Within ωB97M-V//r2SCAN+rVV10, H2O adsorbed on a full inhibitor layer of (dimethylamino)dimethyl(octyl)silane (bound by SiMe2(nOct)(NMe2) + H* → SiC10H23* + C2H7N; 2.8 per nm²) on a-SiO₂ with a surface OH coverage of 4.1 per nm² (A = 1.45 nm² per cell) (remark: r2SCAN+rVV10 missed its lab check on layers' densities and losses; one patch of a glass that a learned potential made; the reference surface relaxed to a lower form; the slab has a lower form) is found to have a molecular adsorption energy (negative if bound) of -0.39 eV.
Within transition-state theory on optB88-vdW//r2SCAN+rVV10, trimethylindium adsorbed on a full inhibitor layer of butanethiol (bound by BuSH → C4H9S* + ½ H2; 5.6 per nm²) on clean (100) surface of TiN (A = 1.78 nm² per cell) (remark: not checked against measurements; its electronic state is in doubt; the reference layer relaxed to a lower form; with estimated vibrations) is found to have a log10 of the rate constant of molecular desorption in s⁻¹ (150 °C) of 11.8 and a log10 of the rate constant of molecular desorption in s⁻¹ (250 °C) of 12.7.
Within rev-vdW-DF2//r2SCAN+rVV10, the reaction Ru(EtCp)2 → Ru(EtCp)* + EtCp* (Ru(EtCp)2 = bis(ethylcyclopentadienyl)ruthenium) at a full inhibitor layer of butanethiol (bound by BuSH + OH* → C4H9S* + H2O; 5.5 per nm²) on (0001) facet of wurtzite-type ZnO bearing 5.6 bridging hydroxyl (OH) groups per square nanometer (A = 1.44 nm² per cell) (remark: not checked against measurements; from a constrained structure, not a true saddle; the polar slab has an unscreened field) is found to have a transition-state energy (relative to the separated reactants) of 9.89 eV, an activation barrier (from the adsorbed state) of 10.32 eV and a shift of the transition-state energy by the inhibitor (inhibited less uninhibited surface, each at its best site) of 9.11 eV.
Within optB88-vdW//r2SCAN+rVV10, the reaction [C4H9O3P]* + Ru(tmm)(CO)3 → [C4H9O3P]Ru(tmm)(CO)2* + CO (Ru(tmm)(CO)3 = tricarbonyl(trimethylenemethane)ruthenium) at a full inhibitor layer of butylphosphonic acid (bound by BuPO3H2 → PC4H10O3* + H*; 2.8 per nm²), less one molecule per cell, on w-CoO(0001) with a bridging OH density of 5.7 × 10¹⁴ cm⁻² (Co native oxide model) (A = 1.40 nm² per cell) (remark: not checked against measurements; an unconfirmed saddle; this method nearly closes the oxide's gap) is found to have a transition-state energy (relative to the separated reactants) of 0.70 eV and an activation barrier (from the adsorbed state) of 1.90 eV.
Within r2SCAN+rVV10, the reaction [C7H5O2]* + HfCl4 → Cl* + [C7H5O2]HfCl3* at a full inhibitor layer of benzoic acid (bound by PhCOOH → C7H5O2* + ½ H2; 2.0 per nm²) on bare W(110) surface (A = 1.48 nm² per cell) (remark: not checked against measurements) is found to have a reaction energy (from the separated reactants to the adsorbed products) of -0.69 eV.
Within r2SCAN+rVV10, the reaction Hf(NMe2)4 → C8H23HfN4* + H* (by C-H scission; Hf(NMe2)4 = tetrakis(dimethylamido)hafnium) at a full inhibitor layer of pyridine (bound by pyridine → C5H4N* + ½ H2; 4.2 per nm²) on bare Pt(111) surface (A = 1.67 nm² per cell) (remark: not checked against measurements; a product has no bond to the surface, and might desorb; the inhibitors move aside, over an unknown barrier) is found to have a reaction energy (from the separated reactants to the adsorbed products) of 0.74 eV.
The reaction MoF6 → MoF4* + F* + F* at a full inhibitor layer of 3-hexyne (bound by hexyne → C6H9* + ½ H2; 3.3 per nm²) on bare Mo(110) surface (1.54 nm² surface unit cell, gas-phase pressure of 10 Pa) was studied in transition-state theory on optB88-vdW//r2SCAN+rVV10 (remark: not checked against measurements; from a constrained structure, not a true saddle; the adsorbed precursor is ionized, so this holds only at about one per cell; the inhibitors move aside, over an unknown barrier; the top is only an upper limit; the top may be a constrained point on the way into the layer; with estimated vibrations), where its log10 of the rate constant of the reaction from the adsorbed state in s⁻¹ (400 °C) equals 2.8.
Within HSE06-D3(BJ)//r2SCAN+rVV10, MoF6 adsorbed on 4H-SiC(0001):H (one Si–H bond per topmost Si) (A = 0.98 nm² per cell) (remark: not checked against measurements; an electron probably moves on adsorption; on the hexagonally stacked one of this polytype's two terraces) is found to have a molecular adsorption energy (negative if bound) of -0.31 eV.
Within rev-vdW-DF2//r2SCAN+rVV10, the reaction Ru(tmm)(CO)3 → Ru(tmm)(CO)2* + CO* (Ru(tmm)(CO)3 = tricarbonyl(trimethylenemethane)ruthenium) at a full inhibitor layer of diethyl sulfide (bound by Et2S → C2H5S* + C2H5*; 2.5 per nm²) on bare Ru(0001) (1.57 nm² cell) (remark: not checked against measurements; the inhibitors move aside, over an unknown barrier) is found to have a reaction energy (from the separated reactants to the adsorbed products) of -1.46 eV.
Within transition-state theory on r2SCAN+rVV10, (cyclopentadienyl)tris(dimethylamido)hafnium adsorbed on a full inhibitor layer of 1-octanethiol (bound by OctSH + OH* → C8H17S* + H2O; 4.2 per nm²) on a-HfO₂ with a surface OH coverage of 6.7 per nm² (1.19 nm² surface unit cell, gas-phase pressure of 10 Pa) (remark: not checked against measurements; one patch of a glass that a learned potential made; with estimated vibrations) is found to have a log10 of the equilibrium fractional coverage by the intact molecule, ignoring reactions (250 °C) of -9.3.
Within HSE06-D3(BJ)//r2SCAN+rVV10, the reaction O-[C5H10F3Si]* + MoCl5 → O-MoCl4* + [C5H10F3Si]Cl at a full inhibitor layer of (dimethylamino)dimethyl(3,3,3-trifluoropropyl)silane (bound by SiMe2(C2H4CF3)(NMe2) + H* → SiC5H10F3* + C2H7N; 1.8 per nm²) on a-Al₂O₃ with a surface OH coverage of 7.2 per nm² (A = 1.11 nm² per cell) (remark: not checked against measurements; one patch of a glass that a learned potential made; other bonds change too; the slab has a lower form) is found to have a reaction energy (from the separated reactants to the adsorbed products) of -1.19 eV and a reaction energy (from the separated reactants to the separated products) of -1.28 eV.
Within r2SCAN+rVV10, the reaction F* + Hf(MeCp)2Me(OMe) → OMe* + Hf(MeCp)2MeF (Hf(MeCp)2Me(OMe) = methoxo(methyl)bis(methylcyclopentadienyl)hafnium) on amorphous Si₃N₄ functionalized with fluorine at 4.3 atoms/nm² and NH at 4.3 groups/nm² (A = 1.16 nm² per cell) (remark: its edge-sharing tetrahedra may be unusually reactive; one patch of a glass that a learned potential made; the slab has a lower form) is found to have a length of the new O-Si bond in the product of 1.62 Å.